## tetragonal Sr2MgWO6
r2SCAN results
electron mass m* in the basal (ab) plane: 1.7 m_0
electron effective mass along [001]: 0.92 m_0

## monoclinic La2CdPdO6 [P21/c, monoclinic]
r2SCAN results
calculated energy gap: 1.74 eV

## tetragonal Ta4FeGe3 [I4/mcm, tetragonal]
r2SCAN results
mean net atomic charge of Ta from Bader analysis: 0.78 e
mean net atomic charge of Fe from Bader analysis: 0.22 e
mean net atomic charge of Ge from Bader analysis: -1.11 e

## hexagonal Y3NiPt2Sn3 [P-62m, hexagonal]
r2SCAN results
shear modulus G: 59.1 GPa
elastic modulus (E): 151 GPa
Poisson's ratio σ: 0.28
mass density: 9.43 g/cc
inverse volume compressibility: 112 GPa
universal anisotropy: 0.15

## Er2Co2Al [Immm]
r2SCAN results
N_5d(EF) of Er in states/(eV·Er atom): 0.57
N_3d(EF) of Co in states/(eV·Co atom): 0.74
N_3p(EF) of Al in states/(eV·Al atom): 0.57

## rhombohedral NaLi2AlH6 [R3, rhombohedral]
r2SCAN results
electron effective mass: 0.52 m_0

## hexagonal Nb4AuSiC2 [P-6m2, hexagonal]
r2SCAN results
ρλ along the worst axis: 26.1 ×10⁻¹⁶ Ω m²

## rhombohedral Mn2Rh4GaGe [R-3m, rhombohedral]
r2SCAN results
main component Vzz of the EFG tensor at Mn: 0.12 ×10²¹ V/m²
electric field gradient asymmetry η at the manganese nucleus: 0.00
magnitude of the Mn quadrupole coupling constant: 0.954 MHz
frequency of the uppermost Mn NQR line: 0.286 MHz
main component Vzz of the EFG tensor at Ga: 0.12 ×10²¹ V/m²
electric field gradient asymmetry η at the gallium nucleus: 0.00